formula, system, method, remark, result
amorphous SiO2 with 4.1 OH per nm², "reaction O-H* + Zr(NMe2)4 → O-Zr(NMe2)3* + HNMe2 (Zr(NMe2)4 = tetrakis(dimethylamido)zirconium) at a full inhibitor layer of (dimethylamino)trimethylsilane (bound by SiMe3(NMe2) + H* → SiC3H9* + C2H7N; 2.8 per nm²), less one molecule per cell,, 1.45 nm² cell, gas at 10 Pa", transition-state theory on HSE06-D3(BJ)//r2SCAN+rVV10, "not checked against measurements; from a constrained structure, not a true saddle; one patch of a glass that a learned potential made; the slab has a lower form; with estimated vibrations", "Arrhenius activation energy for reaction from the adsorbed state (250 °C) 0.34 eV; log10 of the forward rate constant from the adsorbed state (s⁻¹) at 250 °C 6.5; log kb (base 10, backward reaction, s⁻¹) at 250 °C 0.8; base-10 logarithm of the reactive sticking coefficient, 250 °C -5.4"
amorphous Al2O3 with 7.2 OH per nm², "reaction OctPO3H2 → C8H18O3P* + H* (by O-H scission; OctPO3H2 = octylphosphonic acid), 2.22 nm² cell, gas at 10 Pa", transition-state theory on HSE06-D3(BJ)//r2SCAN+rVV10, r2SCAN+rVV10 missed its lab check on sticking probabilities; includes a surface proton's move; one patch of a glass that a learned potential made; other bonds change too; the slab has a lower form, "Arrhenius activation energy for reaction from the adsorbed state (250 °C) 0.68 eV; log10 of the forward rate constant from the adsorbed state (s⁻¹) at 250 °C 6.4; log10 of the forward rate per site in s⁻¹ at 250 °C, ignoring the reverse reaction 4.2"
amorphous Si3N4 with 4.3×10¹⁴ cm⁻² NH2 and 4.3×10¹⁴ cm⁻² NH, "reaction N-H* + MoO2Cl2 → N-MoO2Cl* + HCl at a full inhibitor layer of acetylacetone (enol) (bound by Hacac + NH2* → C5H7O2* + NH3; 3.4 per nm²), less one molecule per cell,, 1.16 nm² cell, gas at 10 Pa", transition-state theory on optB88-vdW//r2SCAN+rVV10, not checked against measurements; its edge-sharing tetrahedra may be unusually reactive; one patch of a glass that a learned potential made; the slab has a lower form; with estimated vibrations, "Arrhenius activation energy for reaction from the adsorbed state (400 °C) 1.18 eV; log10 of the forward rate constant from the adsorbed state (s⁻¹) at 400 °C 4.4; log kb (base 10, backward reaction, s⁻¹) at 400 °C 11.6; base-10 logarithm of the reactive sticking coefficient, 400 °C -6.2"
clean (0001) surface of ruthenium, "reaction Ru(EtCp)(dmpd) → C14H19Ru* + H* (by C-H scission; Ru(EtCp)(dmpd) = (2,4-dimethylpentadienyl)(ethylcyclopentadienyl)ruthenium) at a full inhibitor layer of butanal (bound by butanal → C4H7O* + ½ H2; 3.8 per nm²), 1.57 nm² cell, gas at 10 Pa", transition-state theory on rev-vdW-DF2//r2SCAN+rVV10, not checked against measurements; with estimated vibrations, "Arrhenius activation energy for reaction from the adsorbed state (250 °C) 1.20 eV; log10 of the forward rate constant from the adsorbed state (s⁻¹) at 250 °C 2.5; log kb (base 10, backward reaction, s⁻¹) at 250 °C 11.6; base-10 logarithm of the reactive sticking coefficient, 250 °C -11.7"